First-principles data

compound & space group & case & theory & remark & result \\
\hline
D022 Al3Hf & I4/mmm & r2SCAN structure & DFT (PBEsol) & - & mean Fermi velocity 7.22 ×10⁵ m/s \\
gaseous Ni(tmeda)Cl2 & - & 10 Pa in 100 Pa of N2, tmeda: tetramethylethylenediamine & unimolecular rate theory on PBE0-D3(BJ) & the same calculation in ωB97M-V missed its lab check on main-group rates & log10 of an upper bound on the total one-step unimolecular decomposition rate in s⁻¹ (100 °C) -12.3; log10 of an upper bound on the total one-step unimolecular decomposition rate in s⁻¹ (200 °C) -5.7; log10 of an upper bound on the total one-step unimolecular decomposition rate in s⁻¹ (300 °C) -1.5; log10 of an upper bound on the total one-step unimolecular decomposition rate in s⁻¹ (400 °C) 1.4; temperature at which an upper bound on the total one-step unimolecular decomposition rate reaches 0.01 s⁻¹ 285 °C \\
Ru substituting for one Mo atom at a depth of 0.7 Å in Mo(111) & - & - & RPBE on rescaled rev-vdW-DF2 geometries & the same calculation in rev-vdW-DF2 missed its lab check on pure metals & substitution energy (Ru taken from solid Ru, Mo returned to solid Mo) 0.04 eV; segregation energy (from the like site 5.2 Å deep, negative if this site is favored) -0.51 eV \\
•Si≡Si_3 centre near the interface of Si(001)/SiO2/La:HfO2 & - & 0.7 Å beneath the top (001) surface of Si in contact with SiO2, interface 1 & r2SCAN meta-GGA & one site in one model; one charge is only metastable; the same calculation in HSE06 failed its lab check & transition level above valence band of Si (+1/0) -0.12 eV \\
amorphous InGaZnO4 & - & In atom (neighbours O at 2.11, 2.15, 2.17, 2.17, 2.21 and 2.34 Å; nearest metal Zn at 3.06 Å; 5.49 Å from the defect) at an O vacancy holding one H (charge 0; as H on metal; the missing O was bonded to 1 In and 3 Zn; nearest metals In at 1.6 Å, Zn at 2.2 Å, Zn at 2.3 Å, Zn at 3.0 Å and In at 3.2 Å) & r2SCAN meta-GGA & a learned potential made the glass; it may ionize in a larger cell; this form is never the stable one in HSE06 & net s spin on the atom (in its PAW sphere) 0.007 electrons; net p spin on the atom (in its PAW sphere) 0.003 electrons; net d spin on the atom (in its PAW sphere) 0.001 electrons \\
C2H5* -> C2H4* + H* on RhSi(011) with the MnP structure, Si-terminated, in the b < a < c setting & - & - & rev-vdW-DF2 & not checked against measurements & reaction energy (each species adsorbed separately) 0.59 eV \\
SiF4 adsorbed on the (0001) face of β-Si3N4 carrying 6.0 × 10¹⁴ cm⁻² OH and 6.0 × 10¹⁴ cm⁻² NH & - & molecularly adsorbed at 0.67 per nm² & r2SCAN+rVV10 & the surface is metastable, as it has a lower form & deformation energy of the surface 0.01 eV; deformation energy of the adsorbate 0.01 eV; interaction energy of the deformed adsorbate and surface -0.42 eV; nonlocal dispersion term of the adsorption energy -0.21 eV; zero-point energy change on adsorption 0.02 eV; highest harmonic wavenumber of the adsorbate 1034 cm-1 \\
Si(100)-(2×1), with one Br on each dimer atom & - & one impact of a neutral 50 eV Ar atom, incident along the normal, aimed at a point 0.1 Å from the highest atom, which is Br, on a line that passes 0.10 Å from Br 2.1 Å above the top and 0.70 Å from Si at the top, slab at 0 K & PBEsol on r2SCAN geometries & not checked against measurements; one trajectory, not a mean & lasting energy change (of the relaxed slab and whatever left it, at rest, over the untouched slab and the free projectile) 5.49 eV \\
zirconium-doped wurtzite Al0.75Sc0.25N (18.8% of the cation sites) with 6.25% compensating cation vacancies & - & stress-free, Al24Sc12Zr9N48 SQS supercell, one configuration, monodomain & HSE06 hybrid DFT & not checked against measurements & piezoelectric constant e33 3.63 C/m²; piezoelectric constant e31 -0.75 C/m²; piezoelectric constant e15 -0.07 C/m²; piezoelectric constant e31,f of a clamped film -3.57 C/m² \\
a free-standing (111) film of 5 cation layers cut from polar orthorhombic (Pca21) Hf0.5Zr0.5O2 & - & polar axis c, Hf and Zr in alternate planes, 1×2 cell, with 1 × (OH⁻ added on the positive face and H⁺ added on the negative face) per 91 Å² cell & r2SCAN on r2SCAN+rVV10 geometries & not checked against measurements & energy of the crystal that it was cut from relative to the bulk monoclinic (P21/c) phase 54.6 meV per cation \\
I-atom loss on electron ionization of gaseous RuI(CO) (products: Ru(CO)⁺ + I + 2 e⁻) & - & - & CCSD(T)//ωB97X-D3(BJ) & not checked against measurements; a ground state's spin is unsure & thermochemical threshold energy at 0 K 10.04 eV \\
the gas-phase dissociative electron attachment e⁻ + InH(NH3) → In(NH3)⁻ (as loosely held pieces) + H & - & - & r2SCAN-D4//ωB97X-D3(BJ) & not checked against measurements & thermochemical threshold energy at 0 K 2.21 eV \\
gaseous TeMe & - & - & ωB97M-V//PBE0-D3(BJ) & spin-orbit coupling is treated only roughly & ground-state spin multiplicity 2 \\
α-quartz silica & - & substitutional N on the O site paired with substitutional Mg on the Si site (NO–MgSi), charge +2, spin 1/2, about C1 symmetry, nucleus: O with 1 N at 1.47 Å, 1 Si at 1.70 Å and 1 Mg at 2.00 Å, 1.47 Å from the atom with the most spin & HSE06 hybrid DFT & - & isotropic ¹⁷O hyperfine coupling a -6.04 MHz; axial ¹⁷O hyperfine coupling b (A∥ = a + 2b) -11.3 MHz; quadrupole coupling eQVzz/h of ¹⁷O -10.5 MHz; field-gradient asymmetry η 0.63; net spin on the atom (in its Voronoi cell) 0.050 electrons; net s spin on the atom (in its PAW sphere) 0.001 electrons \\
near-interfacial V_O in model 2 of an amorphous SiO2/InGaZnO4 bilayer, both layers amorphous & - & 6.4 Å deep in the a-InGaZnO4 layer measured from interface 2, bonded to 2 Ga, 1 In and 1 Zn & HSE06 hybrid DFT & one site in one model; one charge is only metastable; the glass itself may hold the carrier; includes a wider rearrangement of the stack; not converged with the cell's size; a lower structure may be missing; this method missed its lab check; includes rebonding & mass-weighted displacement ΔQ between the charge states (+2/0) 24.3 amu^½ Å \\
Hf(HN(CH3)2)(NH2)Cp adsorbed on Hf/N-terminated HfN(100) & - & - & rev-vdW-DF2 & the program warned about an electronic state & C-N bond length within the adsorbate 1.48 Å; longest Hf-C bond length within the adsorbate 2.59 Å; longest C-C bond length within the adsorbate 1.46 Å \\